Calculated properties

| Formula | System | Functional | Remark | Result |
|---|---|---|---|---|
| thermal ALD of Co on Co(0001) using Co(acac)2 and (CH3)3CNH2 | doses: 10 Pa for 2 s then 100 Pa for 10 s, with 5 s purges, acac: acetylacetonate | a mean-field microkinetic model on optB88-vdW//rev-vdW-DF2 (worse than guessing on published processes) | this model missed its lab check; the model has no sink for the precursor's carbon, so any that stays limits growth; saturation is unsure, as dense layers rebuild the surface; no growth of Co, with solid C favoured; that may be false, as this functional puts deposition too far uphill | net areal density of Co atoms added per cycle at 100 °C 0.00 atoms/nm²; net areal density of Co atoms added per cycle at 200 °C 0.00 atoms/nm²; net areal density of Co atoms added per cycle at 300 °C 0.00 atoms/nm²; net areal density of Co atoms added per cycle at 400 °C 0.00 atoms/nm² |
| thermal ALD of CoSi2 on Co/Si-terminated CoSi2(110) from Co(acac)3, then SiH4 | doses: 10 Pa for 2 s then 100 Pa for 10 s, with 5 s purges, acac: acetylacetonate | a mean-field microkinetic model on RPBE//rev-vdW-DF2 (worse than guessing on published processes) | this model missed its lab check; the model has no sink for the precursor's carbon, so any that stays limits growth; no growth of CoSi2; that may be false, as this functional puts deposition too far uphill; not yet steady | net areal density of Co atoms added per cycle at 100 °C 0.00 atoms/nm²; net areal density of Si atoms added per cycle at 100 °C 0.0081 atoms/nm² |